DFT results

- InGa4AsSb4 in Imm2, (100) surface, 8.7 Å film: GGA-PBEsol E_surf 0.54 J/m²
- Co2NiSi3, (11-20) film, about 8 Å thick ({110} on the underlying cubic axes), with Ir for the outermost Co: HSE work function Φ 4.81 eV
- hexagonal intermetallic Mg2Ag3Cd3 in P-6m2, substitutional gallium on the cadmium site (Ga_{Cd}), 1/9 substitution: GGA-PBEsol (remark: doubtful) ΔE_sub 0.04 eV
- ZnSnAsSb in Cc: LDA (remark: doubtful: it includes the strain energy of another functional's geometry) formation energy 0.00 eV per atom
- NbVO5 in C2/m, Ti substituting for Nb, 1 in 6: r2SCAN+D3(BJ) ΔE_sub 1.60 eV
- tetragonal Ti2TaNbC4 (titanium tantalum niobium carbide) in P4mm, substitutional scandium on the titanium site (Sc_{Ti}) (site 1 of 2), 1/8 substitution: r²SCAN a-axis lattice constant 3.129 Å, c-axis length 8.843 Å, average distance from the dopant site to its 6 nearest neighbors 2.251 Å, ΔV/V (per-atom volumes) 1.043 %
- rhombohedral Sr4SnO6 (strontium tin oxide) in R-3c, substitutional indium on the tin site (In_{Sn}), 1/4 substitution: HSE calculated largest energy gap near the Fermi level 4.059 eV, calculated energy of the lowest unoccupied state relative to the highest occupied state 0.350 eV, total spin magnetic moment of the cell 1 μ_B, maximum site-projected spin moment 0.137 μ_B
- Ga7P6Sb in R3m, neutral Ga vacancy (site 6 of 7), 42-atom cell, from the pure elements: r2SCAN+D3(BJ) formation energy E_f 4.24 eV
- tetragonal intermetallic V4Pd5 in I4/mmm: HSE electronic DOS in a window of about ±0.2 eV centered on the Fermi energy 0.715 states/eV per atom
- hexagonal LaPdSi (lanthanum palladium silicide) in P6_3/mmc, (11-20) facet, 4.2 Å thin film: r²SCAN electronic DOS in a window of about ±0.2 eV centered on the Fermi energy 1.092 states/eV per atom
- Mg2LaPd in Cmcm: r²SCAN a-axis lattice constant 4.356 Å, b-axis lattice constant 10.48 Å, c-axis length 8.338 Å, mass density 5.131 g/cm3, mean nearest-neighbour (NN) spacing 2.848 Å, minimum atomic pair distance r_min 2.812 Å
- orthorhombic MgPtP (magnesium platinum phosphide) in Pmc2_1, substitutional boron on the phosphorus site (B_{P}) (site 1 of 2), 1/8 substitution: r2SCAN+SOC electronic DOS in a window of about ±0.4 eV centered on the Fermi energy 0.208 states/eV per atom
- intermetallic Mn2Zn5, film, in (001) orientation,, approximately 10 Å in thickness, {11-23}-oriented with respect to the parent hexagonal axes: LDA (remark: not the ground state) net magnetic moment μ 0.85 μB per atom
- orthorhombic Cu2ZnSnS4 (copper zinc tin sulfide) in Pmn2_1: LDA calculated largest energy gap near the Fermi level 0.523 eV, calculated energy of the lowest unoccupied state relative to the highest occupied state 0.000 eV
- tetragonal intermetallic Y3Ru2Zn in P4/mmm: PET-OMat-S (machine-learned potential) lowest optical phonon frequency at Γ (imaginary shown as negative) 62.78 cm⁻¹
- monoclinic Ag2Al2S3Te in C2, substitutional chlorine on the sulfur site (Cl_{S}) (site 1 of 2), 1/12 substitution: MACE-MPA-0 (machine-learned potential) ΔE_sub 0.28 eV
- trigonal SrPt2B (strontium platinum boride) in P3_212, substitutional nitrogen on the boron site (N_{B}), 1/9 substitution: r²SCAN electronic DOS in a window of about ±0.4 eV centered on the Fermi energy 0.304 states/eV per atom
- α-O8V2Zn3, substitutional titanium on the zinc site (Ti_{Zn}) (site 2 of 2), 1/6 substitution: GGA-PBEsol ΔE_sub -2.63 eV
- hexagonal intermetallic Mg3PtPd2Zn3 in P-62m, neutral oxygen in an interstitial position (O_{i}), 27-atom host supercell: MS2 electronic DOS in a window of about ±0.4 eV centered on the Fermi energy 0.300 states/eV per atom
- Mg2PtGaO6 in R3, neutral Pt vacancy, 40-atom cell, from the pure elements: HSE (remark: doubtful: it includes the strain energy of another functional's geometry) formation energy E_f 8.63 eV
- Li4BaBi2 in R-3m, (11-20) surface, 12.1 Å film: r²SCAN electron affinity (EA) 2.86 eV
- hexagonal intermetallic PtAu in P6_3/mmc: HISS electronic DOS in a window of about ±0.4 eV centered on the Fermi energy 0.366 states/eV per atom
- monoclinic ThZrTiO6 (thorium zirconium titanium oxide) in Cm, (010) facet, 5.8 Å thin film: r2SCAN+rVV10 ionization potential 6.32 eV
- Ti2Co2Cu in P4/mbm, (101) surface, 10.5 Å film: GGA-PBEsol E_surf 2.26 J/m²